DFT results

Within LDA, CoIrRuTa (Pmmm, no. 47) is found to have a density of states within about 0.2 eV of the Fermi level of 0.866 states/eV per atom and a mean Fermi velocity of 3.862 10⁵ m/s.
Within rVV10, FeOCl (P2/c, no. 13) (-0.5% uniaxial strain along [100]) is found to have a largest spin moment on one atom of 3.328 μB, an energy relative to the unstrained cell of 0.125 meV/atom and a uniaxial stress, positive in tension of -0.489 GPa.
ZrHf5N6 (P-6m2, no. 187) (-2% biaxial strain in the (0001) plane) was studied in GGA-PBEsol, where its calculated band gap equals 0.0 eV.
TiO2 (P3221, no. 154) (+0.8% biaxial strain in the (0001) plane) was studied in PET-OMAD-S (machine-learned potential), where its energy relative to the unstrained cell equals 0.483 meV/atom and its mean in-plane stress, positive in tension equals 0.506 GPa.
Within SevenNet-0+D3(BJ) (machine-learned potential), SiWO5 (I4mm, no. 107) is found to have a volume of 15 Å³/atom.
Within LAK, ordered GeZr0.5Ti0.5O3 (Fm-3m, no. 225) is found to have an electron effective mass of 0.31 m_e.
Within GGA-PBE, Tl4AuNiLa (Pnma, no. 62) is found to have a largest spin moment on one atom of 0.000 μB.
CuAlCl2Br2 (Cm) was studied in PET-MAD-S 1.6+D3(BJ) (machine-learned potential), where its lowest optical phonon at the zone centre (negative if imaginary) equals 39.11 cm⁻¹.
Nb3HfO8 (Cmmm, no. 65) (-0.8% uniaxial strain along [100]) was studied in GGA-PBEsol, where its density of states within about 0.4 eV of the Fermi level equals 0.559 states/eV per atom, its energy relative to the unstrained cell equals 1.021 meV/atom and its uniaxial stress, positive in tension equals -2.660 GPa.
LaBiIn2O6 (P-3m1) (-1.6% biaxial strain in the (0001) plane) was studied in GGA-PBEsol, where its electron effective mass equals 0.52 m_e.
Within GGA-PBE, NiVSi (F-43m, no. 216) (+4.5% biaxial strain in the (111) plane, other dimensions held) is found to have a magnetic moment of 0.3 μB/atom.
When ZrSi (Pnma) is measured, the formation enthalpy is -37 kcal/mol (FeB type, 298 K). Within revTPSS, α-ZrSi (remark: doubtful: it includes the strain energy of another functional's geometry) is found to have a formation energy of -1.1 eV/atom.